Calculated properties

Formula & Space group & System & Theory & Remark & Substitution energy [eV] \\
\hline
ZrMnFeP$_2$ & I$\bar{4}$m2 & substitutional hafnium on the zirconium site, 1 of 5 replaced & PBEsol & - & 0.3 \\
ordered Sn$_{0.0625}$Ge$_{0.75}$Si$_{0.1875}$ & P3m1 & substitutional aluminum on the silicon site (site 2 of 3), 1 of 9 replaced & LDA & doubtful: it includes the strain energy of another functional's geometry & 0.2 \\
CuSbTe & Pnma & substitutional manganese on the copper site, 1 of 8 replaced & HSE06 & doubtful: it includes the strain energy of another functional's geometry & 0.2 \\
TiMoSiGe & Pmm2 & substitutional aluminum on the germanium site, 1 of 8 replaced & PBEsol & - & 0.3 \\